Compound & Space group & System & Theory & Shortest S-Ti interatomic distance [angstrom] & S offset from the closest perfect-lattice C position (a vacancy) [angstrom] \\
\hline
TiC & Fm-3m & S trapped at a vacancy of C, S next to 6 Ti & DFT (r2SCAN) & 2.31 & 0.00 \\